DFT results

Crystal  Symmetry  Case  Functional  Remark  Result
W  Im-3m  C trapped at a vacancy, vacancies in equilibrium, under 1 bar each of CH4 and H2, if no compound forms  RPBE on rescaled r2SCAN geometries  not checked against measurements  log10 of the carbon solubility (atoms per host atom) at 100 °C -50.4; log10 of the carbon solubility (atoms per host atom) at 400 °C -25.3; log10 of the carbon solubility (atoms per host atom) at 800 °C -13.4
trinickel aluminide (Ni3Al)  Pm-3m  C(i) center, P_CH4 = P_H2 = 1 bar, solid solution only, compounds not considered  RPBE on rescaled r2SCAN geometries  not checked against measurements; run without spin, though r2SCAN would give the crystal moments  log10 of the carbon solubility (atoms per host atom) at 100 °C -4.9
Ni2Al3  P-3m1  C(i) center, P_CH4 = P_H2 = 1 bar, solid solution only, compounds not considered  RPBE on rescaled r2SCAN geometries  not checked against measurements  log10 of the carbon solubility (atoms per host atom) at 100 °C -45.3; log10 of the carbon solubility (atoms per host atom) at 400 °C -22.8; log10 of the carbon solubility (atoms per host atom) at 800 °C -12.1
TaN  P-6m2  interstitial C, C takes a site of N and pushes that atom out, under 1 bar each of CH4 and H2, if no compound forms  RPBE on rescaled r2SCAN geometries  not checked against measurements  log10 of the carbon solubility (atoms per host atom) at 100 °C -81.9; log10 of the carbon solubility (atoms per host atom) at 400 °C -42.9; log10 of the carbon solubility (atoms per host atom) at 800 °C -24.5